We ran DFT-PBEsol on rhombohedral Hf5CB4 (R-3m, rhombohedral) and found that its D(E) averaged from about 0.2 eV below to about 0.2 eV above E_F is 0.476 states/eV per atom. We ran HSEsol on a nanosheet of HfS2 (uniaxial ε = -1% along the shortest lattice translation) and found that its calculated minimum direct energy gap is 2.831 eV. We ran PET-OMAD-S (machine-learned potential) on rhombohedral Nb4CN3 (R-3m, rhombohedral) (sheared by +3% between the [0001] and [1-100] axes) and found that its E(ε) − E(0) is 5.555 meV atom⁻¹ and its tangential stress is 5.391 GPa. We ran DFT (r2SCAN) on monoclinic SnMn3PbO9 (Cc, monoclinic) and found that its highest spin magnetic moment among all atomic sites is 3.630 Bohr magnetons. We ran LDA (VWN) on orthorhombic PbSn2Si (Pmm2, orthorhombic) (-1.5% biaxial strain parallel to (001)) and found that its Fermi velocity averaged over the Fermi surface is 5.953 10⁵ m/s. We ran PBE+D3(BJ) on monoclinic AlCl3 (C2/m, monoclinic) (-0.5% [010] uniaxial strain) (remark: without LO-TO splitting) and found that its ω_max(Γ) is 443 1/cm. In the lab, unstrained TiO2 (rutile, P42/mnm) shows a band gap of 3.03 eV. We ran GW (G0W0 from PBE) on rutile TiO2 (P4_2/mnm, tetragonal) (+3.6% (001) biaxial strain, out-of-plane dimension fixed) and found that its calculated electronic band gap is 3.14 eV. In the lab, ZnMn3C (cubic perovskite, Pm-3m) shows a saturation moment per atom of 0.942 μB (ferromagnetic cubic phase, extrapolated from 231 K). When antiperovskite ZnMn3C (Pm-3m, cubic) (ferromagnetic (111) planes stacked antiferromagnetically) is calculated with DFT-PBE, the magnetic moment per atom is 0.00 μB/atom.